Simulation summary

HSE06+rVV10 on r2SCAN+rVV10 geometries gives isolated Ga atom on defective free-standing ML 1H-MoS2 (one V_S, upper S sublayer) (remark: the same calculation in r2SCAN+rVV10 missed its lab check) an adsorption energy at the most stable site, relative to the isolated atom (positive = bound) of 2.78 eV, an ETS (through-sheet penetration, free atom = 0) of 2.12 eV, an energy relative to an adatom on the pristine sheet at its deepest site of -1.28 eV and an ETS for penetration vs. adatom on the pristine sheet of 3.63 eV. B2GP-PLYP-D3(BJ)//ωB97X-D3(BJ) predicts that the gas-phase dissociative ionization e⁻ + YCp2 → YCp⁺ + Cp + 2 e⁻ (remark: not checked against measurements) has a thermodynamic threshold energy at 0 K of 9.76 eV.